r2SCAN+rVV10 run on Ge(100)-(2×1) with one SH and one H on each dimer, all SH on the same side of the dimer row, etch step (*Ge)2(*GeH)Ge(SH) + HF(g) → (*Ge)(*GeH)GeF(SH) + *GeH (HF breaking the Ge-Ge back bond), site Ge, bonds at the start: S 2.26 Å, Ge 2.45 Å, Ge 2.46 Å, Ge 2.50 Å, 1.28 nm² cell finished: r(Ge-F) at the TS, bond formed = 2.10 Å, r(Ge-H) at the TS, bond formed = 1.88 Å, F-H separation at the saddle point (bond broken in the reaction) = 1.08 Å, Ge-Ge distance at the transition state, a bond that the reaction breaks = 3.22 Å, lower bound on the barrier's imaginary frequency along the reaction coordinate at the transition state = 297 cm^-1